* Au4In5Sn2Y [P-42m]: DFT (PBEsol) total magnetic moment per atom 0.00 μB/atom
* AlInN4SnZn [Pc]: HSE06 hybrid DFT computed energy gap 2.11 eV
* S8V5 [C2/m]: r2SCAN meta-GGA shear modulus 37 GPa, Young modulus 90 GPa
* AsLa3S2 [I4/mmm]: r2SCAN meta-GGA E_surf for the lowest-energy termination of the most easily formed face 0.61 J/m2, work function ϕ of the energetically favoured termination of the easiest-to-form crystal face 1.96 eV